First-principles data

With DFT (r2SCAN), we obtain for AlGa3Se2S2Te2 (space group P1, No. 1) an E_form of -0.74 eV atom⁻¹.
With DFT (r2SCAN), we obtain for MgPtSn (space group P-62m) an E_form of -0.65 eV atom⁻¹.
Calculations on CuCd2InS4 (copper cadmium indium sulfide) (space group I-42m, No. 121) with hybrid DFT (HSE06) yield an E_form of -0.68 eV atom⁻¹.
Calculations on Sc4BiTe2Se (space group I4/mmm) with DFT (PBEsol) yield an E_form of -1.16 eV atom⁻¹.
Calculations on Cu3AlIn2Se6 (copper aluminum indium selenide) (space group C2, No. 5) with r²SCAN+D3(BJ) yield an E_form of -0.46 eV atom⁻¹.
Calculations on GaAl3As2Sb2 (space group P3m1, No. 156) with PET-OMAD-S (machine-learned potential) yield an E_form of -0.21 eV atom⁻¹.
Calculations on Ta2Nb2CN (space group P3m1, No. 156) with PET-MAD-S 1.6 (machine-learned potential) yield an E_form of -0.81 eV atom⁻¹.
With BEEF-vdW, we obtain for intermetallic VSn2 (space group I4/mcm, No. 140) (remark: doubtful: it includes the strain energy of another functional's geometry) an E_form of 0.01 eV atom⁻¹.
Calculations on Y2Pt6P (yttrium platinum phosphide) (space group C2/m, No. 12) with DFT (PBEsol) yield an E_form of -0.99 eV atom⁻¹.
With r²SCAN+D3(BJ), we obtain for HfZr2Se3Te3 (space group Cm, No. 8) an E_form of -1.29 eV atom⁻¹.
Calculations on LaY3Lu2N6 (lanthanum yttrium lutetium nitride) (space group C2, No. 5) with r²SCAN+rVV10 yield an E_form of -1.96 eV atom⁻¹.
With PET-OMat-S (machine-learned potential), we obtain for Mo4CoGaSe5S3 (space group Cm, No. 8) an E_form of -0.50 eV atom⁻¹.
With PET-MAD-S 1.6 (machine-learned potential), we obtain for CaMgCu (space group P21/c) an E_form of -0.10 eV atom⁻¹.
Calculations on intermetallic CrSn2 (space group Fddd, No. 70) with PET-OMat-S (machine-learned potential) (remark: not the ground state; doubtful: it relaxed to a cell whose proportions differ from the given one's by over 8%) yield an E_form of 0.33 eV atom⁻¹.
With PET-MAD-S 1.6 (machine-learned potential), we obtain for intermetallic IrRh3 (space group Pm-3m, No. 221) an E_form of 0.00 eV atom⁻¹.
With r²SCAN+D3(BJ), we obtain for NbPtS2TeSe (space group P1, No. 1) an E_form of -0.66 eV atom⁻¹.
With hybrid DFT (HSE06), we obtain for Ba2ZnO3 (barium zinc oxide) (space group C2/c, No. 15) an E_form of -2.32 eV atom⁻¹.
With PET-MAD-S 1.6 (machine-learned potential), we obtain for NaMg2AlSeS3 (space group Cm, No. 8) an E_form of -1.49 eV atom⁻¹.
With MS0, we obtain for ZrNb2N (space group P4/nmm) (remark: doubtful: it includes the strain energy of another functional's geometry) an E_form of -0.87 eV atom⁻¹.
With optB88-vdW, we obtain for LuSbI6 (space group C2, No. 5) (remark: doubtful: it includes the strain energy of another functional's geometry) an E_form of -1.28 eV atom⁻¹.
With DFT (PBEsol), we obtain for intermetallic RuIr2Co2 (space group P-3m1, No. 164) an E_form of 0.04 eV atom⁻¹.
Calculations on RuPSe (space group P21/c, No. 14) with MS1 (remark: doubtful: it includes the strain energy of another functional's geometry) yield an E_form of -0.44 eV atom⁻¹.
Calculations on Pb5S3SeTe (space group Imm2, No. 44) with MACE-MPA-0 (machine-learned potential) yield an E_form of -0.51 eV atom⁻¹.
With hybrid DFT (HSE06), we obtain for Cu4Zn3Al2 (space group P-3m1) (remark: doubtful: it includes the strain energy of another functional's geometry) an E_form of -0.14 eV atom⁻¹.